DFT results

[DFT (LDA)] antipolar orthorhombic (Pbca) Hf0.5Zr0.5O2 doped with 6.25 cat.% Gd, charge-compensated by oxygen vacancies on 1.56% of the O sites, Hf15Zr15Gd2O63 SQS supercell, one configuration, matched to the polar phase's (111) plane at -1% biaxial strain, own lowest-energy orientation (remark: not checked against measurements): energy relative to the polar Pca21 film = -11.3 meV per formula unit
[HSE06 on r2SCAN+rVV10 geometries] antipolar orthorhombic (Pbca) HfO2 doped with 3.12 cat.% Mg, charge-compensated by oxygen vacancies on 1.56% of the O sites, Hf31MgO63 SQS supercell, one configuration, matched to the polar phase's (001) plane at 0% biaxial strain, own lowest-energy orientation (remark: not checked against measurements): energy relative to the polar Pca21 film = -11.2 meV per formula unit
[HSE06 on r2SCAN+rVV10 geometries] tetragonal (P42/nmc) Hf0.5Zr0.5O2 with La on 6.25% of the cation sites and compensating vacancies on 1.56% of the O sites, clamped to the polar phase's (111) plane at -3% biaxial strain, in its own lowest orientation, one quasi-random Hf15Zr15La2O63 cell (remark: the same calculation in r2SCAN+rVV10 missed its lab check; the tetragonal cell is distorted, and is tetragonal only on average): energy relative to the polar Pca21 film = -68.0 meV per formula unit
[DFT-PBEsol] monoclinic HfO2 (P21/c), film constrained in plane to the (111) net of the polar phase, biaxially strained by +3%, in its own energetically favored orientation (remark: not checked against measurements): energy relative to the polar Pca21 film = -59.5 meV per formula unit